When Ca substituting for Hg in HgTe in P3221 (1 in 12) is calculated with PBEsol, the energy of substitution is -2.38 eV. We ran r2SCAN+SOC on the Ag_Pb defect in intermetallic Ca5Pb3 in P63/mcm (1 in 12) (remark: doubtful: it includes the strain energy of another functional's geometry) and found that its energy of substitution is 1.23 eV. When the Al_Fe defect (next to 4 Co and 4 Fe) in intermetallic Fe7Co2 in P-3m1 (1 in 28) is calculated with PBEsol (remark: doubtful), the energy of substitution is -1.06 eV. We ran r2SCAN on Ca substituting for Co in Co in Fm-3m (1 in 27) and found that its energy of substitution is 2.95 eV. When Al substituting for Mg in SrMg2Rh2 in I4/mmm (1 in 10) is calculated with HSE06, the energy of substitution is -1.37 eV. When As substituting for S in RaS2 in C2/c (1 in 16) is calculated with r2SCAN+rVV10 (remark: doubtful: it includes the strain energy of another functional's geometry), the energy of substitution is 1.90 eV. We ran r2SCAN on Mg substituting for Ti (6-fold site) in Ti3AlC2 in P63/mmc (1 in 24) and found that its energy of substitution is 3.59 eV. When the Ge_Si defect in LiGaSi2O6 clinopyroxene in C2/c (1 in 8) is calculated with HSE06, the energy of substitution is 3.78 eV. We ran PBEsol on the Au_Cu defect in intermetallic WPt6Cu in P4/mmm (1 in 4) and found that its energy of substitution is 0.60 eV. When the Pb_As defect in La2Ir4AsP3 in P-4m2 (1 in 4) is calculated with HSE06 (remark: doubtful: it includes the strain energy of another functional's geometry), the energy of substitution is 3.34 eV. We ran SevenNet-l3i5 (machine-learned potential) on Au substituting for Ni in La2Ni2Ga in P4/mbm (1 in 12) and found that its energy of substitution is -0.54 eV. We ran r2SCAN+SOC on the Cl_I defect (3-fold site) in Zr6CI12 in R-3 (1 in 24) (remark: doubtful: it includes the strain energy of another functional's geometry) and found that its energy of substitution is -0.98 eV. When the Ca_Sc defect in lanthanum scandium aluminum oxide La2ScAlO6 in P21/c (1 in 4) is calculated with r2SCAN+D3(BJ)-ATM, the energy of substitution is 5.10 eV. When the La_Sr defect in SrSnSeTe in Pmm2 (1 in 8) is calculated with HSE06 (remark: doubtful: it includes the strain energy of another functional's geometry), the energy of substitution is 0.27 eV. When the P_N defect in titanium gallium nitride Ti7GaN2 in Fm-3m (1 in 8) is calculated with MS0 (remark: doubtful: it includes the strain energy of another functional's geometry), the energy of substitution is 3.78 eV. We ran r2SCAN on the S_Cl defect in KClF6 in R-3 (1 in 4) (remark: doubtful: the cell's symmetry or starting geometry may have kept it from a lower structure) and found that its energy of substitution is -5.96 eV.